ωB97M-V/SMD//B3LYP-D4 with 12 explicit outer waters plus a DLPNO-CCSD(T) correction found without them predicts that the complexation reaction [VO(OH)3] + C2H5NO2 ⇌ [VO2(C2H4NO2)(H2O)] + H2O in aqueous medium (ligand, in any protonation state: glycinate) (remark: not checked against measurements, and ωB97M-V/SMD's mean absolute error on binding constants is 1.8 log units; a large T1 diagnostic) has a logarithm of the equilibrium constant (log_10 K) at 25 °C of 9.2.